| Formula | Space group | System | Theory | Remark | Result |
|---|---|---|---|---|---|
| Co2HfSi2 (cobalt hafnium silicide) | I4/mmm, tetragonal | +2.4% axial strain along [001] at fixed cross-section | GGA-PBEsol | - | average nearest-neighbour interatomic distance 2.358 Å; shortest Si nearest-neighbour distance 2.232 Å; longest center-to-vertex distance in the Si coordination polyhedron 2.361 Å |
| Ca2ScNbO6 (calcium scandium niobium oxide) | P4/mmm, tetragonal | cell parameters taken from Pb2ScNbO6 | r2SCAN meta-GGA | - | average nearest-neighbour interatomic distance 2.133 Å; mean distance between the calcium site and the 12 closest atoms 2.894 Å |
| BaPbZr2O6 | Pmm2 | +3% biaxial strain in the (001) plane, other dimensions held | r2SCAN meta-GGA | - | average nearest-neighbour interatomic distance 2.224 Å; shortest Ba nearest-neighbour distance 2.943 Å; longest center-to-vertex distance in the Ba coordination polyhedron 3.174 Å |
| ZrPtS2Se2 | - | two-dimensional crystal, uniaxial strain of +3% in the sheet plane, transverse to the shortest primitive vector, no Poisson relaxation | GGA-PBE | - | average nearest-neighbour interatomic distance 2.495 Å; distance between the outermost atomic planes 3.256 Å; shortest Zr nearest-neighbour distance 2.512 Å; longest center-to-vertex distance in the Zr coordination polyhedron 2.779 Å |
| TiCo2Bi intermetallic | Fm-3m, cubic | cell parameters taken from TiCo2Sn | DFT-LDA | - | average nearest-neighbour interatomic distance 2.572 Å; mean distance between the bismuth site and the 8 closest atoms 2.572 Å |
| HfSiO4 | P-3m1, trigonal | cell parameters taken from GeSiO4 | GGA-PBE | - | average nearest-neighbour interatomic distance 1.660 Å |
| HfO2 (hafnium oxide) | P4_2/mnm, tetragonal | cell parameters taken from TiO2 | GGA-PBEsol | - | average nearest-neighbour interatomic distance 1.946 Å; mean distance between the hafnium site and the 6 closest atoms 1.957 Å |
| Fe5Pd3Pt2 intermetallic | R-3m, rhombohedral | cell parameters taken from Fe5Mn3Pt2 | GGA-PBE | - | average nearest-neighbour interatomic distance 2.500 Å; average Pd-site bond length (first coordination sphere) 2.662 Å |
| wurtzite GaAs | P63mc | +3.6% uniaxial strain along [11-20], other dimensions held | GGA-PBE | - | average nearest-neighbour interatomic distance 2.513 Å; shortest Ga nearest-neighbour distance 2.513 Å; longest center-to-vertex distance in the Ga coordination polyhedron 2.539 Å |
| MgGeO3 | Cm, monoclinic | sheared by +4.5% between the [010] and [100] axes | GGA-PBE | - | average nearest-neighbour interatomic distance 1.845 Å; shortest O nearest-neighbour distance 1.733 Å; longest center-to-vertex distance in the O coordination polyhedron 2.200 Å |
| ordered In0.5Ga0.5AlO3 | Cm, monoclinic | sheared by +1.5% between the [001] and [010] axes | GGA-PBEsol | - | average nearest-neighbour interatomic distance 1.860 Å; shortest Al nearest-neighbour distance 1.783 Å; longest center-to-vertex distance in the Al coordination polyhedron 2.112 Å |
| Hg3Cd3SeTe5 | P3m1 | on the lattice of Hg3Zn3SeTe5 | r2SCAN meta-GGA | - | average nearest-neighbour interatomic distance 2.708 Å; mean distance between the cadmium site and the 4 closest atoms 2.712 Å |
| Ge2SSe | Pmn21 | +3% biaxial strain in the (010) plane, other dimensions held | rev-vdW-DF2 | - | average nearest-neighbour interatomic distance 2.506 Å; shortest Ge nearest-neighbour distance 2.435 Å; longest center-to-vertex distance in the Ge coordination polyhedron 2.615 Å |
| α-Zn3V2O8 | - | (100) in-plane biaxial strain of +2.4%, no out-of-plane cell relaxation | r2SCAN meta-GGA | - | average nearest-neighbour interatomic distance 1.808 Å; shortest O nearest-neighbour distance 1.707 Å; longest center-to-vertex distance in the O coordination polyhedron 2.243 Å |
| ordered Pb2GeSe2Te0.5S0.5 | Amm2, orthorhombic | cell parameters taken from Pb4Sn2Se4TeS | GGA-PBEsol | - | average nearest-neighbour interatomic distance 2.807 Å; mean distance between the germanium site and the 6 closest atoms 3.000 Å |
| Ba2TiSnO6 (barium titanium tin oxide) | P4/mmm, tetragonal | (100) in-plane biaxial strain of +2%, no out-of-plane cell relaxation | GGA-PBEsol | - | average nearest-neighbour interatomic distance 2.185 Å; shortest O nearest-neighbour distance 1.982 Å; longest center-to-vertex distance in the O coordination polyhedron 2.103 Å |
| Ti3V3GeSi2 | P-6 | on the lattice of Ti3Co3GeSi2 | GGA-PBEsol | - | average nearest-neighbour interatomic distance 2.398 Å; mean distance between the vanadium site and the 12 closest atoms 2.606 Å |
| AlAsO4 | P3_121, trigonal | +1.6% axial strain along [0001] at fixed cross-section | GGA-PBE | - | average nearest-neighbour interatomic distance 1.726 Å; shortest As nearest-neighbour distance 1.715 Å; longest center-to-vertex distance in the As coordination polyhedron 1.719 Å |
| Tl2SbBi | P4/mmm | on the lattice of In2SbBi | PBE+D3(BJ) | - | average nearest-neighbour interatomic distance 3.424 Å; mean distance between the thallium site and the 12 closest atoms 3.431 Å |
| Ba3Zr2SnO9 (barium zirconium tin oxide) | Pmm2, orthorhombic | cell parameters taken from Ba3Ti2SnO9 | GGA-PBEsol | - | average nearest-neighbour interatomic distance 2.173 Å; mean distance between the zirconium site and the 6 closest atoms 2.023 Å |
| ordered Ta0.5Nb0.5N | C2, monoclinic | -3.6% axial strain along [100] at fixed cross-section | GGA-PBE | - | average nearest-neighbour interatomic distance 2.157 Å; shortest N nearest-neighbour distance 2.156 Å; longest center-to-vertex distance in the N coordination polyhedron 2.252 Å |
| ordered Zr0.5Hf0.5O2 | P2_1/c, monoclinic | cell parameters taken from ZrTiO4 | GGA-PBEsol | - | average nearest-neighbour interatomic distance 2.035 Å; mean distance between the hafnium site and the 6 closest atoms 2.035 Å |
| ordered Ge0.5Si0.5O2 | C2, monoclinic | - | GGA-PBEsol | doubtful | average nearest-neighbour interatomic distance 1.674 Å |
| YScAlN3 (yttrium scandium aluminum nitride) | C2/m, monoclinic | +2.4% axial strain along [001] at fixed cross-section | GGA-PBE | - | average nearest-neighbour interatomic distance 2.164 Å; shortest Y nearest-neighbour distance 2.323 Å; longest center-to-vertex distance in the Y coordination polyhedron 2.425 Å |